(100)-oriented HfZrAg surface (P4/nmm), film thickness 4.6 Å by DFT (PBEsol) → surface energy per unit area 1.82 J m-2
GeSb2SeTe3 (Pm), sheet, 1 layer by DFT-LDA (remark: doubtful: it includes the strain energy of another functional's geometry) → ΔE_f -0.09 eV/atom
Cs2InCrI5Cl (I4mm) by DFT-LDA (remark: not the ground state; doubtful: it includes the strain energy of another functional's geometry) → ΔE_f -1.25 eV/atom
TaNbMoP3 (Amm2) by r2SCAN meta-GGA → lattice parameter a 3.269 Å, b 3.289 Å, lattice parameter c 17.18 Å
SrCu2As2 (P4/nmm), (100) surface, 4.2 Å film by r2SCAN+SOC (remark: doubtful: it includes the strain energy of another functional's geometry) → surface energy per unit area 0.72 J m-2
CaPdIn (P31m), neutral V_{Pd} (next to 3 Ca and 6 In), simulation box of 27 atoms by DFT (PBEsol) → DOS within ~0.4 eV of E_F 0.498 states/eV per atom
CaFAt (P4/nmm), sheet, 3 layers by rVV10 → cleavage energy E_cl 0.32 J m-2
In3Ga3P2Sb4 (Cm), neutral Sb_{Ga} (next to 2 P and 2 Sb), simulation box of 36 atoms by HSE06 hybrid DFT → DOS within ~0.4 eV of E_F 0.039 states/eV per atom
(100)-oriented Co2NiAl surface (I-4m2), film thickness 9.1 Å by DFT-LDA → calculated energy gap 0.00 eV
Hf3ZrS6Se2 (Pm), neutral V_{Hf} (site 3 of 3), relative to the pure elements, supercell of 24 atoms by r2SCAN+SOC (remark: doubtful: it includes the strain energy of another functional's geometry) → energy of formation 7.17 eV
Nb3B2 (P4/mbm), Lu_{Nb} (6-fold site), Lu doping level: 8.33% by r2SCAN meta-GGA → DOS within ~0.4 eV of E_F 0.369 states/eV per atom
Ba3SrTa2O9 (P-3m1), Rb_{Ba} (12-fold site), Rb doping level: 11.1% by r2SCAN meta-GGA → lattice parameter a 6.000 Å, lattice parameter c 7.438 Å, average distance from the dopant site to its 12 nearest neighbors 3.069 Å, volume change per atom -0.494 %
CaPd6In6 (C2/m), neutral Pd vacancy (site 2 of 2), 26-atom cell, from the pure elements by r2SCAN meta-GGA → energy of formation 1.52 eV
K3AgF4 (P6_3/mmc) by optB88-vdW (remark: doubtful: it includes the strain energy of another functional's geometry) → AgF–KF mixing energy (P63/mmc endmembers as reference) 14.27 meV/atom
NbCoGe (F-43m) by DFT (PBEsol) → mean atomic volume 15.0 Å^3/atom
RhCo6Ni2Al3 (Fmmm) by r2SCAN meta-GGA → lattice parameter a 4.903 Å, b 7.820 Å, lattice parameter c 14.72 Å